First-principles data

formula & space group & system & functional & remark & result \\
\hline
galena (lead monosulfide) & Fm$\bar{3}$m & Cu$_{Pb}$, 12.5% Cu-doped & r2SCAN+rVV10 & - & unit cell dimension a 5.880 Å; avg. dopant–NN distance (6 neighbors) 2.801 Å; ΔV/V (per-atom volumes) -3.106 % \\
BaMgPt$_{2}$In & I$\bar{4}$m2 & - & r2SCAN & - & near-Fermi-level density of states (DOS, window half-width ≈ 0.4 eV) 0.455 states/eV per atom \\
Ti2Ni2Ga & P4/mbm & (100) surface, 10.0 Å film & PBEsol & - & surface energy per unit area 2.44 J/m^2 \\
Nb14VPt & P4/mmm & Ti substituting for Nb (site 1 of 5), 1 in 28 & PET-OMat-S (machine-learned potential) & - & substitution energy E$_{sub}$ -0.03 eV \\
(110) TiPdZnAl surface & F$\bar{4}$3m & 4.4 Å slab & PBEsol & - & vacuum work function 4.53 eV \\
Ru$_{4}$Zn$_{2}$GaGe & P4/mmm & - & r2SCAN-L & - & near-Fermi-level density of states (DOS, window half-width ≈ 0.4 eV) 1.017 states/eV per atom \\
H$_{4}$FeO$_{2}$Br$_{2}$ & C2/m & Cr$_{Fe}$, sublattice concentration 1/5 & r2SCAN+rVV10 & doubtful: the run may have ended in a false, metastable or unconverged electronic or spin state & substitution energy E$_{sub}$ -0.79 eV \\
Cr$_{4}$Ru$_{8}$BeSn$_{3}$ & Pm$\bar{3}$m & - & PBEsol & not the ground state & atomic volume 13.8 A^3/atom \\
YSc$_{4}$AlN$_{6}$ & Pm & neutral Vac$_{N}$ (next to 1 Al and 5 Sc), 24-atom supercell & HSE06 & - & computed width of the largest electronic gap close to E$_{F}$ 0.705 eV; computed E$_{LUMO}$ − E$_{HOMO}$ 0.000 eV \\
BaInTaO5 & C2/c & (110) surface, 11.0 Å film & HSE12s & - & ionization potential (IP) 6.50 eV \\
Hg$_{3}$Zn$_{2}$Se$_{5}$ & Cm & neutral Hg$_{Se}$ (site 4 of 5), 30-atom simulation cell, with respect to the elemental phases & rev-vdW-DF2 & doubtful: it includes the strain energy of another functional's geometry & defect formation enthalpy ΔH$_{f}$ 1.29 eV \\
orthorhombic CaGe$_{2}$O$_{5}$ & - & Si$_{O}$ (site 3 of 4), sublattice concentration 1/20 & HSE06 & - & computed width of the largest electronic gap close to E$_{F}$ 2.547 eV; computed E$_{LUMO}$ − E$_{HOMO}$ 2.547 eV \\
TaCrAlC & P$\bar{6}$m2 & neutral Vac$_{Cr}$, 32-atom supercell & HSE06 & - & near-Fermi-level density of states (DOS, window half-width ≈ 0.4 eV) 0.281 states/eV per atom; spin polarization around the Fermi energy 12.82 %; maximum spin magnetic moment on a single atom 2.116 Bohr magnetons \\
Hf$_{2}$Ti$_{2}$SnS$_{10}$ & C2/m & nanosheet, 2 monolayers & PET-MAD-S 1.6+D3(BJ) (machine-learned potential) & - & energy of cleavage 0.39 J/m^2 \\
Ta5V2C7 & R-3m & - & rev-vdW-DF2 & - & near-Fermi-level density of states (DOS, window half-width ≈ 0.4 eV) 0.390 states/eV per atom \\
AgInSn & P2/m & - & r2SCAN & - & atomic volume 23.2 A^3/atom \\